copper silver sulfide in Pnma by DFT-r2SCAN -> lattice constant a 8.156 Å, lattice constant b 3.980 Å, lattice constant c 6.578 Å, density 6.329 g/cm³, mean distance to the nearest neighbour 2.321 Å, shortest distance between two atoms 2.239 Å; vs expt.: AgCuS (stromeyerite, Cmcm): density 6.26 g/cm³ (calculated from X-ray cell)